| crystal | system | functional | ballistic conductance per area (across the (001) plane) [×10¹⁵ S/m²] | ballistic conductance per area (across the (110) plane) [×10¹⁵ S/m²] | ballistic conductance per area (across the (111) plane) [×10¹⁵ S/m²] |
|---|---|---|---|---|---|
| fluorite-type CoSi2 | r2SCAN structure | DFT-PBEsol | 0.803 | 0.805 | 0.834 |